Computed values

Q: What does PBEsol give for intermetallic YZr₂Au₄Zn [R-3m, no. 166]?
A: The E_form is -0.54 eV per atom.

Task: estimate the PBEsol result for δ-WN [P-6m2, no. 187].
Answer: electronic density of states near the Fermi level (within about 0.2 eV) 0.498 states/eV per atom and average Fermi velocity 7.243 10⁵ m/s

Q: What does TPSS give for Tl₅AgO₂Te [P4/mmm, no. 123]?
A: The E_form is -0.26 eV per atom.

Task: estimate the r²SCAN result for AlB₅N₆ [P3m1, no. 156] (-3.6% biaxial strain in the (10-10) plane).
Answer: unit-cell edge length c 12.67 Å, calculated density 3.661 g cm⁻³, average nearest-neighbour interatomic distance 1.530 Å, shortest N nearest-neighbour distance 1.483 Å, longest N–neighbour distance in the first coordination sphere 1.627 Å and perpendicular strain ε_⊥ along the (10-10) normal 1.178 %

Task: estimate the SevenNet-l3i5 (machine-learned potential) result for BaAgInGa2 [Imm2].
Answer: volume 25.3 Å3/atom

Q: What does PET-OMAD-S (machine-learned potential) give for the tungsten molybdenum nitride W₃MoN₄ [Fmm2, no. 42]?
A: The polycrystalline shear wave velocity is 2.809 km s⁻¹ and the Debye characteristic temperature from elastic data is 435.9 K.

Q: What does MS1 give for Hf2CrSi2 [C2/m] (spins ferromagnetic) (remark: doubtful: it includes the strain energy of another functional's geometry)?
A: The E_form is -0.51 eV per atom.

Task: estimate the PBEsol result for the lead indium tin oxide PbIn₂SnO₆ [R-3, no. 148].
Answer: volume 15.8 Å3/atom

Task: estimate the r²SCAN result for epsilon-Au₃In (+1.5% biaxial strain in the (001) plane).
Answer: electronic density of states near the Fermi level (within about 0.2 eV) 0.310 states/eV per atom and half-trace of the in-plane stress tensor (compression negative) 1.404 GPa

Task: estimate the SCAN+rVV10 result for the niobium chromium copper boride Nb₄CrCuB₄ [P4/m, no. 83].
Answer: electronic density of states near the Fermi level (within about 0.2 eV) 0.219 states/eV per atom

Task: estimate the SevenNet-0+D3(BJ) (machine-learned potential) result for C₁₂H₁₂S₄ [P2₁/c, no. 14] (at 4 GPa) (remark: without LO-TO splitting).
Answer: top zone-centre optical mode 3016 cm-1

Q: What does r²SCAN give for intermetallic CrMn₂Co [Fm-3m, no. 225] (+0.8% biaxial strain in the (110) plane)?
A: The volume is 13.1 Å3/atom.

Task: estimate the HSE06 result for RbKSrCr₂O₈ [R3m, no. 160] (+3% biaxial strain in the (0001) plane) (remark: doubtful).
Answer: hole effective mass (harmonic mean over directions) 3.343 m₀

Task: estimate the PET-MAD-S 1.6 (machine-learned potential) result for V2CTe [P63/mmc] (remark: without LO-TO splitting).
Answer: top zone-centre optical mode 604 cm-1

Q: What does r²SCAN give for the palladium cobalt rhodium oxide PdCo₂RhO₆ [R3, no. 146] (R3 order with 75% unlike pairs) (remark: doubtful: the run may have ended in a false, metastable or unconverged electronic or spin state)?
A: The electronic density of states near the Fermi level (within about 0.4 eV) is 0.498 states/eV per atom, the spin polarization around the Fermi energy is 30.66 % and the largest atomic spin magnetic moment is 1.652 Bohr magnetons.

Q: What does OFR2 give for the chromium molybdenum phosphide CrMoP₂ [P-6m2, no. 187] (P-6m2 order with 19% unlike pairs)?
A: The electronic density of states near the Fermi level (within about 0.4 eV) is 0.539 states/eV per atom.